First-principles data

[PBEsol+D3(BJ)] Ga2PSb [I-42d], (110) surface, 4.1 Å film: IP = 5.11 eV
[PBEsol] IrCoZn6 [Pmm2]: density of states within about 0.4 eV of the Fermi energy = 0.429 states/eV per atom
[PBEsol] ScAuSn [P63mc]: density of states within about 0.2 eV of the Fermi energy = 0.243 states/eV per atom
[r2SCAN] Hf3Rh2NiInAl2 [Cm], neutral point defect V_{Al}, vs. pure elements, 27 atoms/cell: formation energy = 3.12 eV
[HSE06+D3(BJ)] ScTeSe4 [C2/m], sheet, 3 layers (remark: doubtful: the cells may differ in a second way, such as a distortion that only some of them made, so their differences needn't come from the stated change): density of states within about 0.2 eV of the Fermi energy = 0.218 states/eV per atom
[r2SCAN-L] MgIn2O4 [Imma], Ag substituting for Mg, 1 in 4 (remark: doubtful: it includes the strain energy of another functional's geometry): substitution energy = 6.19 eV
[r2SCAN] NiSbTe [P213], (001) surface, 6.3 Å film: mean nearest-neighbor separation = 2.530 Å, film thickness measured between the outermost atomic centers = 4.857 Å, minimum atomic pair distance r_min = 2.502 Å
[r2SCAN] Cs4AuH3 [Pmmm], point defect Ag_{Au}, sublattice concentration 1/4: theoretical maximum bandgap in the neighbourhood of the Fermi energy = 1.677 eV, theoretical highest occupied to lowest unoccupied eigenvalue gap = 1.677 eV
[r2SCAN] KInH [R-3m], Ba substituting for K, 1 in 8 (remark: doubtful): substitution energy = -0.27 eV
[LDA] ordered Na0.125Li0.875O [Imm2] (remark: doubtful: it includes the strain energy of another functional's geometry): formation energy = -1.63 eV/atom
[PBEsol+D3(BJ)] PbSi2C3 [P3m1], neutral point defect V_{C} (site 3 of 6), 36 atoms per supercell (remark: doubtful: the moment doesn't fit the electron count, so bands are partly filled on this k-mesh): total magnetic moment per cell = 1.129 Bohr magnetons, largest local magnetic moment (spin contribution) = 0.132 Bohr magnetons
[HSE06] (110) NbO-type WN surface, 12.5 Å thick: work function Φ = 3.47 eV; vs expt.: WN (phase not stated): work function 5 eV
[r2SCAN] Sc2Ru12P7 [P-6], neutral point defect V_{Sc} (15-fold site), 42 atoms per supercell: mean outward relaxation of the nearest neighbours around the defect = 0.001 Å, largest displacement of a host atom = 0.044 Å
[GAM] Mo3ReS6Te2 [Pmm2]: density of states within about 0.4 eV of the Fermi energy = 0.292 states/eV per atom
[r2SCAN+rVV10] WMo2VTe8 [P-6m2], neutral antisite vanadium on the Te sublattice (site 1 of 4), 36 atoms per supercell: total magnetic moment per cell = 3.901 Bohr magnetons, largest local magnetic moment (spin contribution) = 1.459 Bohr magnetons
[OFR2] 15R-SiC [R3m], point defect Nb_{Si} (site 2 of 5), sublattice concentration 1/20: total magnetic moment per cell = 0.907 Bohr magnetons, largest local magnetic moment (spin contribution) = 0.547 Bohr magnetons